Calculated properties

## Cu₂HgZrSe₂Te₂ in Fmm2, +2% biaxial strain parallel to (100)
PET-OMat-S (machine-learned potential) results
lowest zone-center optical phonon frequency (negative if imaginary): 28.49 1/cm

## KNa₄CuO₂Se in P4/mmm
SCAN results
remark: doubtful: it includes the strain energy of another functional's geometry
formation energy from the elements: -1.28 eV per atom